With vdW-DF-cx, we obtain for the (100) facet of Al1 La1 Zn3 (space group I4mm, no. 107) (slab thickness = 8.6 Å) (remark: doubtful: it includes the strain energy of another functional's geometry) a surface energy of 1.6 J/m².
With DFT (LDA), we obtain for the (11-20) facet of Bi2 O6 Sr1 (space group P-31m, no. 162) (slab thickness = 11.2 Å) (remark: doubtful: it includes the strain energy of another functional's geometry) a surface energy of 1.2 J/m².
Calculations on the (11-20) facet of Br2 Li4 N1 Na1 (space group R-3m, no. 166) (slab thickness = 7.6 Å) with r2SCAN+D3(BJ)-ATM yield a surface energy of 0.4 J/m².
Calculations on the (010) facet of Bi2 Fe1 Hf1 O6 (space group P2_1/c, no. 14) (slab thickness = 12.0 Å) with DFT-r2SCAN yield a surface energy of 0.8 J/m².
Calculations on the (110) facet of ordered Hf0.5Ti0.5Ag (space group P4mm, no. 99) (slab thickness = 7.1 Å) with PET-OMAD-S (machine-learned potential) yield a surface energy of 1.7 J/m².
With MS-PBEl, we obtain for the (101) surface of CrRh2 (space group I4/mmm) (12.9 Å film) (remark: doubtful: it includes the strain energy of another functional's geometry) a surface energy of 2.6 J/m².
Calculations on the (001) facet of Ag5 Au1 Y6 (space group P2/m, no. 10) (slab thickness = 22.8 Å) with BEEF-vdW (remark: doubtful: it includes the strain energy of another functional's geometry) yield a surface energy of 1.1 J/m².
With mBEEF, we obtain for the (10-10) surface of Mg4Rh2Ag3 (space group P-3m1) (15.4 Å film) (remark: doubtful: it includes the strain energy of another functional's geometry) a surface energy of 1.4 J/m².
With DFT-PBEsol, we obtain for the (110) facet of Au1 Bi1 Ca2 (space group Fm-3m, no. 225) (slab thickness = 5.3 Å) a surface energy of 0.6 J/m².
Calculations on the (0001) facet of rhombohedral DyOF (slab thickness = 6.3 Å) with DFT-PBEsol yield a surface energy of 1.1 J/m².
Calculations on the (101) surface of IrPtSn4 (space group P4/mmm) (3.7 Å film) with DFT-PBEsol yield a surface energy of 0.8 J/m².
With PBEsol+D3(BJ), we obtain for the (001) facet of B1 H4 K1 (space group P4_2/nmc, no. 137) (slab thickness = 16.3 Å) (remark: doubtful: it includes the strain energy of another functional's geometry) a surface energy of 0.3 J/m².
Calculations on the (11-20) facet of Ir1 Ru1 (space group P-6m2, no. 187) (slab thickness = 5.4 Å) with DFT-HSE06 (remark: doubtful: it includes the strain energy of another functional's geometry) yield a surface energy of 3.6 J/m².
Calculations on the (11-20) surface of MgBe2P2 (space group P-3m1) (5.4 Å film) with DFT-HSE06 yield a surface energy of 1.0 J/m².
Calculations on the (110) facet of ordered LaIn0.5Ga0.5 (space group P4/mmm, no. 123) (slab thickness = 5.4 Å) with r2SCAN+rVV10+SOC yield a surface energy of 1.0 J/m².
Calculations on the (110) facet of C1 N4 Ti5 (space group I4/mmm, no. 139) (slab thickness = 8.4 Å) with r2SCAN+rVV10 yield a surface energy of 1.8 J/m².